crystal, symmetry, case, method, remark, result
Fe₃Co (100) surface, Pmma, 5.9 Å film, PBEsol, -, mean density of states in a window of roughly ±0.2 eV centred on EF 0.906 states/eV per atom; spin polarization near EF -48.28 %; maximum spin magnetic moment on a single atom 2.715 μB
HfSSe, R3m, "nanosheet, 3 layers", PBE+D3(BJ), -, average nearest-neighbor distance ⟨dNN⟩ 2.598 Å; thickness between the outermost atoms 15.68 Å; average spacing between neighboring layers 6.215 Å
L12 ScPd₃, -, "neutral Pd on the Sc site, 32-atom cell, Pd-rich", PBEsol, -, energy of formation 0.26 eV
WTiO₄ (100) surface, I4̄m2, 7.8 Å film, PBE, doubtful, mean density of states in a window of roughly ±0.2 eV centred on EF 0.125 states/eV per atom
SnHfO₄ (100) surface, Cmmm, 6.8 Å film, r2SCAN, -, E_vac − E_CBM 5.67 eV
TaWS₂Se₂, P3m1, "neutral W on the Ta site, 24-atom cell, from the pure elements", rev-vdW-DF2, -, energy of formation 0.70 eV
TaWSSe3, P3m1, "neutral S-on-W antisite, 24-atom cell", PBE+D3(BJ), -, mean density of states in a window of roughly ±0.4 eV centred on EF 0.551 states/eV per atom
Ti₂NbAlC₂, P3m1, "substitutional Mo impurity at the Nb site (6-fold site), 1 in 8", MACE-MPA-0 (machine-learned potential), -, energy of substitution 0.96 eV
CuFeTi₂O₆, R3, "substitutional Ga impurity at the Ti site (site 2 of 2), 1 in 8", PBEsol, -, computed highest occupied to lowest unoccupied eigenvalue gap 0.000 eV
CdIn₂Se₄ (101) surface, I4̄2m, 10.4 Å film, PBE+D3, -, E_vac − E_CBM 4.62 eV
BiSb₃S₃Te₃, Cm, "nanosheet, 2 layers", r2SCAN+D3(BJ), doubtful, E_vac − E_CBM 4.81 eV
Ga₂Al₃As₅, Cm, "substitutional Si impurity at the Ga site (site 2 of 2), 1 in 6", r2SCAN, doubtful, energy of substitution 1.84 eV